Simulation summary

formula & space group & case & theory & total silver spin population [electrons] & total carbon spin population [electrons] & total silicon spin population [electrons] \\
\hline
4H-SiC & P63mc, hexagonal & Ag dopant on a Si site, 4H, q=+1, S=1, Si (h), ≈C1 symmetry & HSE06 & 0.28 & 1.59 & 0.13 \\